compound & space group & case & method & remark & conduction band minimum below the vacuum level [eV] \\
\hline
GaAlBAs3 & Cm & (010) surface plane, thickness t = 9.4 Å & DFT (LDA) & - & 4.58 \\
Fr2AgAuCl6 & I4/mmm & (100) surface plane, thickness t = 10.9 Å & HISS & - & 4.73 \\
Ga2Al3P5 & R3m & (11-20) surface, 7.7 Å film & DFT (r2SCAN) & - & 4.21 \\
CaAs2 & Pnma & (010) surface plane, thickness t = 9.4 Å & hybrid DFT (HSE06) & - & 2.83 \\
ordered AlP0.2As0.2Sb0.6 & R3m & (11-20) surface plane, thickness t = 6.3 Å & DFT (PBEsol) & - & 5.05 \\
ordered Cd0.2Hg0.8S0.2Te0.8 & Imm2 & (100) surface plane, thickness t = 9.0 Å & hybrid DFT (HSE06) & - & 4.11 \\
GaSF & R3m & sheet, 1 layer & DFT (LDA) & doubtful & 3.89 \\
W4SnS10 & Cm & 2D form, 1-layer-thick film & r2SCAN+rVV10 & - & 5.56 \\
barium metavanadate (BaV2O6) & C2/m & (010) surface plane, thickness t = 7.5 Å & HISS & - & 3.23 \\
AuAsO4 & I-4 & (100) surface plane, thickness t = 6.0 Å & HSEsol+SOC & - & 5.51 \\
HgTl2SnI4 & C2/m & (010) surface plane, thickness t = 11.6 Å & HSE12s & - & 3.45 \\
MgLaNO & Pca21 & (100) surface plane, thickness t = 5.7 Å & HISS & - & 1.38 \\